Simulation summary

[SevenNet-0 (machine-learned potential)] NbMn2Fe (space group P4/mmm): elastic constant C44 = 52.20 GPa, ν_VRH = 0.376, aggregate compressional wave velocity VP = 5.781 km s⁻¹, transverse sound velocity vt of the polycrystalline aggregate = 2.573 km s⁻¹, ΘD (elastic) = 371.4 K
[SevenNet-l3i5 (machine-learned potential)] Sc3C (space group R-3c, no. 167): elastic constant C44 = 35.25 GPa, ν_VRH = 0.309, aggregate compressional wave velocity VP = 6.333 km s⁻¹, transverse sound velocity vt of the polycrystalline aggregate = 3.332 km s⁻¹, ΘD (elastic) = 414.7 K
[MACE-MPA-0 (machine-learned potential)] Fe14CoPd (space group I4/mmm): elastic constant C44 = 120.5 GPa, ν_VRH = 0.300, aggregate compressional wave velocity VP = 6.139 km s⁻¹, transverse sound velocity vt of the polycrystalline aggregate = 3.280 km s⁻¹, ΘD (elastic) = 475.0 K
[MACE-MPA-0 (machine-learned potential)] Hf2VIn (space group P4/mmm): elastic constant C44 = 70.13 GPa, ν_VRH = 0.302, aggregate compressional wave velocity VP = 4.114 km s⁻¹, transverse sound velocity vt of the polycrystalline aggregate = 2.190 km s⁻¹, ΘD (elastic) = 269.3 K
[PET-OMat-S (machine-learned potential)] Mo4InAlC2 (space group P-6m2): elastic constant C44 = 99.10 GPa, ν_VRH = 0.278, aggregate compressional wave velocity VP = 6.083 km s⁻¹, transverse sound velocity vt of the polycrystalline aggregate = 3.373 km s⁻¹, ΘD (elastic) = 463.1 K
[SevenNet-l3i5 (machine-learned potential)] Zr2ZnAl (space group P4/mmm, no. 123) (remark: doubtful: it relaxed to a cell whose proportions differ from the given one's by over 8%): elastic constant C44 = 55.37 GPa, ν_VRH = 0.365, aggregate compressional wave velocity VP = 4.855 km s⁻¹, transverse sound velocity vt of the polycrystalline aggregate = 2.237 km s⁻¹, ΘD (elastic) = 281.7 K
[SevenNet-l3i5 (machine-learned potential)] CsScS2 (space group P6_3/mmc, no. 194): elastic constant C44 = 22.87 GPa, ν_VRH = 0.270, aggregate compressional wave velocity VP = 4.595 km s⁻¹, transverse sound velocity vt of the polycrystalline aggregate = 2.579 km s⁻¹, ΘD (elastic) = 288.1 K
[SOGGA] IrRh3 (space group Pm-3m, no. 221): elastic constant C44 = 242.7 GPa, ν_VRH = 0.249, aggregate compressional wave velocity VP = 6.245 km s⁻¹, transverse sound velocity vt of the polycrystalline aggregate = 3.609 km s⁻¹, ΘD (elastic) = 501.1 K